Task: estimate the SevenNet-0 (machine-learned potential) result for moissanite-6H (SiC) (initial space group P63mc).
Answer: energy relative to the R3m structure -663.2 meV/atom

Q: What does r2SCAN meta-GGA give for wurtzite ZnS [P63mc, no. 186]?
A: The energy relative to the R3m structure is 2.00 meV/atom.